Calculations on Si(CH₃)₂(OH)(ads) → Si(CH₃)₂(ads) + OH(ads) on Ru(0001) with rev-vdW-DF2 (remark: not checked against measurements) yield a reaction energy at infinite separation of the adsorbed species of 0.34 eV. Calculations on the reaction cyclo[CH(Si)CHCHCHCH]* → (Cp)* + Si* on Co/Si-terminated CoSi(100) with RPBE//rev-vdW-DF2 (remark: not checked against measurements) yield a reaction energy at infinite separation of the adsorbed species of -0.14 eV. With optB88-vdW//rev-vdW-DF2, we obtain for the reaction SiH3Br* → SiH2Br* + H* on Si-terminated tetragonal WSi2(112) (remark: not checked against measurements) a reaction energy at infinite separation of the adsorbed species of -1.17 eV. With optB88-vdW//rev-vdW-DF2, we obtain for the dissociation of adsorbed I2 to 2 adsorbed I atoms on the Si termination of tetragonal MoSi₂(112) (remark: not checked against measurements) a reaction energy at infinite separation of the adsorbed species of -1.96 eV. With optB88-vdW//r2SCAN+rVV10, we obtain for the reaction Mo(CO)6 → Mo(CO)6* (between the inhibitors) at a full inhibitor layer of bis(dimethylamino)dimethylsilane (bound by SiMe2(NMe2)2 → SiC4H12N* + C2H6N*; 1.3 per nm²) on W (110), bare (supercell area of 1.48 nm²) (remark: not checked against measurements; the inhibitors move aside, over an unknown barrier) a reaction energy before product desorption, relative to the separated reactants of -2.39 eV. Calculations on the reaction HBpin → C6H12BO2* + H* (by C-H scission; HBpin = pinacolborane) on bare Mo(110) (1.12 nm² cell) with r2SCAN+rVV10 (remark: not checked against measurements) yield an energy of the adsorbed products relative to the separated reactants, with surface annealing of -2.65 eV. With HSE06-D3(BJ)//r2SCAN+rVV10 with a ωB97M-V cluster correction, we obtain for the etch step (*Si)2GeF2 → the surface without it + GeF2(g) (GeF2 leaving; once the site has reacted with 1 F2; Ge in place of the reacting Si atom) on Si(100)-(2×1):F with one F on each dimer atom (cell area 1.18 nm²) (remark: not checked against measurements) a ΔEr for forming the adsorbed products, before they desorb of 1.89 eV. With rev-vdW-DF2, we obtain for the reaction CHCHCHCHC* → CHCCHCHC* + H* on Ni(111) (remark: not checked against measurements) a reaction energy at infinite separation of the adsorbed species of -0.28 eV.